Zn-site-doped ZnO (P63mc, [Zr]/([Zr]+[Zn]) = 6.25%, N_Zr = 2.6×10²¹ cm⁻³), periodic array of neutral dopants, at the undoped r2SCAN lattice, no spin-orbit coupling
functional: TASK on r2SCAN geometries
remark: not checked against measurements
mean energy of the lowest Zr d level in the conduction band (above the valence band edge): 4.46 eV
bottom of the lowest Zr d level in the conduction band (above the valence band edge): 4.26 eV
top of the lowest Zr d level in the conduction band (above the valence band edge): 4.49 eV
filling of the lowest Zr d level in the conduction band: 0.0 %
share on Zr of the lowest Zr d level in the conduction band: 69 %

InGaZnO4 (R3m) with Zr on 25% of the Zn sites (3.1×10²¹ cm⁻³), crystal with Ga and Zn in separate layers, periodic array of neutral dopants, at the undoped r2SCAN lattice, no spin-orbit coupling
functional: TASK on r2SCAN geometries
remark: not checked against measurements; the valence band edge is ill-defined
mean energy of the lowest Zr d level in the conduction band (above the valence band edge): 5.22 eV
bottom of the lowest Zr d level in the conduction band (above the valence band edge): 5.01 eV
top of the lowest Zr d level in the conduction band (above the valence band edge): 5.44 eV
filling of the lowest Zr d level in the conduction band: 0.0 %
share on Zr of the lowest Zr d level in the conduction band: 61 %

SnO₂ (P42/mnm) doped on the Sn site at an atomic ratio Zr/(Zr + Sn) = 2.08% (5.7×10²⁰ cm⁻³), periodic array of neutral dopants, at the undoped r2SCAN lattice, no spin-orbit coupling
functional: TASK on r2SCAN geometries
remark: not checked against measurements
mean energy of the lowest Zr d level in the conduction band (above the valence band edge): 5.25 eV
bottom of the lowest Zr d level in the conduction band (above the valence band edge): 5.08 eV
top of the lowest Zr d level in the conduction band (above the valence band edge): 5.37 eV
filling of the lowest Zr d level in the conduction band: 0.0 %
share on Zr of the lowest Zr d level in the conduction band: 49 %

InGaZnO4 (R3m) with Zr on 11.1% of the In sites (1.4×10²¹ cm⁻³), crystal with Ga and Zn in separate layers, periodic array of neutral dopants, at the undoped r2SCAN lattice, no spin-orbit coupling
functional: HSE06 on r2SCAN geometries
remark: not checked against measurements
mean energy of the lowest Zr d level in the conduction band (above the valence band edge): 5.71 eV
bottom of the lowest Zr d level in the conduction band (above the valence band edge): 5.43 eV
top of the lowest Zr d level in the conduction band (above the valence band edge): 5.89 eV
filling of the lowest Zr d level in the conduction band: 0.0 %
share on Zr of the lowest Zr d level in the conduction band: 55 %